DFT results

Crystal  Space group  System  Theory  Remark  Result  measured
In2AlAs3  Cc  (010) surface, 12.8 Å film  PBEsol  doubtful: it includes the strain energy of another functional's geometry  surface energy 0.70 J/m²  -
N2OTi2  Cmc21  -  PBE  -  mean electron mass 0.96 electron masses  -
Bi2SSeTe  R3m  free-standing 2D crystal, 2 monolayers  r2SCAN+D3(BJ)+SOC  doubtful  ionization potential 5.59 eV  -
C15 ZrMo2  Fd-3m  neutral Mo-on-Zr antisite, 24-atom cell, Zr-rich  PET-MAD-S 1.6 (machine-learned potential)  -  defect formation energy 1.50 eV  -
CaPbTe2(11-20) surface  R-3m  4.5 Å thick  RPBE  -  electron affinity 2.78 eV  -
In2SSe  P63mc  point defect N_S, 1 in every 8 substituted  HSE06  doubtful  computed widest gap near the Fermi level 0.601 eV  -
Mo3N2Ti(010) surface  Imm2  4.2 Å thick  r2SCAN  doubtful: it includes the strain energy of another functional's geometry  surface energy 1.92 J/m²  -
Pb5S4Se(11-20) surface  R-3m  4.2 Å thick  MS2  doubtful: it includes the strain energy of another functional's geometry  surface energy 0.26 J/m²  -
Al2As6Ga3In  Pm  -  revPBE+D3(BJ)  doubtful: it includes the strain energy of another functional's geometry  energy of mixing from In2AlAs3 and Ga2AlAs3 in the Pm structure 9.799 meV/atom  -
PtNi3  -  (111) film, about 8 Å thick, with Fe for the outermost Pt  r2SCAN  -  net moment 1.04 μB per atom  -
HfO6Pb2Ti  I4mm  neutral point defect V_O (next to 1 Ti), supercell size: 30 atoms, reference: pure elements  PBE  -  defect formation energy 4.98 eV  -
LaSbTe(100) surface  P4/nmm  8.8 Å thick  PBE  -  ionization potential 4.44 eV  -
S8SnTi3  -  point defect Sc_Ti in a sheet, 1 in every 9 substituted  r2SCAN  -  lattice constant a 7.030 Å; height between the outermost atoms 2.929 Å; mean distance from the doped site to its 6 nearest neighbours 2.563 Å; change in area per atom 0.254 %  -
L12 cerium trialuminide(111) surface  -  9.9 Å thick  PBEsol  -  surface energy 1.31 J/m²  -
GeMg2O4Zn  P2/m  -  revTPSS  -  mean electron mass 0.58 electron masses  -
InGa3C3  P-6m2  (11-20) surface, 8.6 Å film  PBEsol  -  density of states within about 0.2 eV of the Fermi level 0.282 states/eV per atom  -
hcp copper  -  -  r2SCAN  -  density of states within about 0.2 eV of the Fermi level 0.318 states/eV per atom; mean Fermi velocity 10.01 10⁵ m/s  -
CdO4PbZn  Pmma  -  PBE  -  bulk modulus 115 GPa  -
S2SnZn  R3m  free-standing 2D crystal, 4 monolayers  rev-vdW-DF2  -  cleavage energy 0.32 J/m²  -
CoNiSi2Ti(100) surface  I-4m2  5.4 Å thick  PBEsol  -  work function 4.66 eV  -
Cs2Pt3S4  Fmmm  -  PET-OMat-S (machine-learned potential)  -  energy of formation -0.75 eV per atom  -
SbVSe4  Imma  -  SevenNet-l3i5 (machine-learned potential)  -  volume 25.5 Å³ per atom  -
Bi4GeSnTe8  P-1  free-standing 2D crystal, 1 monolayer  HSE06@PBE  -  ionization potential 5.24 eV  -
indium nitride (InN)  -  (11-20)-oriented surface, 10.7 Å thick  r2SCAN  -  electron affinity 4.90 eV  InN (P63mc): electron affinity 5.7 eV